Calculated properties

Crystal	Symmetry	System	Theory	Result
calcium rhodium silicide CaRh3Si2	P6/mmm	-	DFT-LDA	DOS near E_F (about ±0.2 eV) 0.283 states/eV per atom
Hf-Ni-Au compound Hf2Ni2Au	P4/mbm	-3% biaxial strain in the (100) plane	LAK	DOS near E_F (about ±0.2 eV) 0.451 states/eV per atom
Mg-Co-Ir-Sn compound MgCoIrSn	F-43m	-	optB88-vdW	DOS near E_F (about ±0.2 eV) 0.497 states/eV per atom; mean magnitude of the group velocity on the Fermi surface 4.003 10⁵ m/s; near-E_F spin polarization 42.73 %; maximum spin magnetic moment on a single atom 0.441 μB
platinum silicide PtSi	P6_3/mmc	on the lattice of PtGe	DFT-LDA	DOS near E_F (about ±0.2 eV) 0.377 states/eV per atom; mean magnitude of the group velocity on the Fermi surface 8.495 10⁵ m/s
titanium tantalum oxide TiTaO4	I-4m2	-	DFT-LDA	DOS near E_F (about ±0.2 eV) 0.752 states/eV per atom; near-E_F spin polarization 81.36 %; maximum spin magnetic moment on a single atom 0.475 μB
Ru-Ni-Al compound Ru4NiAl5	C2/m	-3% uniaxial strain along [010]	r2SCAN+rVV10	DOS near E_F (about ±0.2 eV) 0.443 states/eV per atom; strain energy 12.02 meV per atom; σ (uniaxial, tension positive) -9.938 GPa
Pt-Cu-Sn compound Pt3CuSn6	R-3m	-	GGA-PBEsol	DOS near E_F (about ±0.2 eV) 0.340 states/eV per atom
Zr3Se2	I4/mmm	at 4.5 GPa	DFT-LDA	DOS near E_F (about ±0.2 eV) 0.504 states/eV per atom
cobalt germanide CoGe	P6_3/mmc	started as P63/mmc	HSE12s	DOS near E_F (about ±0.2 eV) 0.290 states/eV per atom; mean magnitude of the group velocity on the Fermi surface 8.027 10⁵ m/s
Ru-Cu-Al compound RuCu3Al6	P3m1	+2.4% shear strain between [1-100] and [0001]	optB88-vdW	DOS near E_F (about ±0.2 eV) 0.204 states/eV per atom
TaIr	Pm-3m	-	GGA-PBEsol	DOS near E_F (about ±0.2 eV) 1.306 states/eV per atom; mean magnitude of the group velocity on the Fermi surface 4.887 10⁵ m/s
titanium cobalt palladium silicide Ti2CoPd2Si4	P-3m1	+1.6% uniaxial strain along [11-20]	v2-sregTM	DOS near E_F (about ±0.2 eV) 0.605 states/eV per atom